First-principles data

silver tetracyanoborate [P4̄3m], -1.6% biaxial strain parallel to (001); GGA-PBEsol; E_onset (α = 10 μm⁻¹) 4.170 eV; 589 nm reflectivity 8.077 %; real part of the complex refractive index at 589 nm 1.794; extinction coefficient at 589 nm 0.000; real part of the complex refractive index at 193 nm 2.058; extinction coefficient at 193 nm 0.131
Al₂BaO₆Zr [R3̄]; revTPSS; E_onset (α = 10 μm⁻¹) 5.041 eV; 589 nm reflectivity 9.711 %; real part of the complex refractive index at 589 nm 1.905; extinction coefficient at 589 nm 0.000; real part of the complex refractive index at 193 nm 2.101; extinction coefficient at 193 nm 0.499
silver indium ditelluride [P2₁]; HLE17; E_onset (α = 10 μm⁻¹) 1.675 eV; 589 nm reflectivity 27.84 %; real part of the complex refractive index at 589 nm 2.984; extinction coefficient at 589 nm 0.818; real part of the complex refractive index at 193 nm 1.622; extinction coefficient at 193 nm 1.885 [measured: AgInTe2 (chalcopyrite, I-42d): refractive index 3.4]
BaAgAsO4 [P-42c]; GGA-PBEsol; E_onset (α = 10 μm⁻¹) 4.250 eV; 589 nm reflectivity 10.36 %; real part of the complex refractive index at 589 nm 1.949; extinction coefficient at 589 nm 0.034; real part of the complex refractive index at 193 nm 2.009; extinction coefficient at 193 nm 0.702
In3GaAl2As6 [Cm], -1.2% biaxial strain in the (001) plane; r2SCANh; E_onset (α = 10 μm⁻¹) 2.560 eV; 589 nm reflectivity 31.04 %; real part of the complex refractive index at 589 nm 3.499; extinction coefficient at 589 nm 0.235; real part of the complex refractive index at 193 nm 1.835; extinction coefficient at 193 nm 2.732
Ca₂CdI₂O₂ [C2/m]; r2SCANh; E_onset (α = 10 μm⁻¹) 4.787 eV; 589 nm reflectivity 12.54 %; real part of the complex refractive index at 589 nm 2.097; extinction coefficient at 589 nm 0.000; real part of the complex refractive index at 193 nm 2.626; extinction coefficient at 193 nm 1.110
orthorhombic magnesium silicon nitride [Pna2₁]; GGA-PBEsol; E_onset (α = 10 μm⁻¹) 5.255 eV; 589 nm reflectivity 13.88 %; real part of the complex refractive index at 589 nm 2.187; extinction coefficient at 589 nm 0.000; real part of the complex refractive index at 193 nm 2.928; extinction coefficient at 193 nm 0.988
Al₂Cl₂SSe [Pm], uniaxial [010] strain of -1.2%; QSGW; E_onset (α = 10 μm⁻¹) 6.870 eV; 589 nm reflectivity 9.436 %; real part of the complex refractive index at 589 nm 1.887; extinction coefficient at 589 nm 0.000; real part of the complex refractive index at 193 nm 2.394; extinction coefficient at 193 nm 0.010